Task: estimate the r²SCAN result for a Na2S·5H2O(112) slab (space group #63).
Answer: surface formation energy 0.33 J/m^2

Task: estimate the r²SCAN+rVV10 result for Ba3La5Ga12 (space group #187).
Answer: total magnetic moment per atom 0.06 μB per atom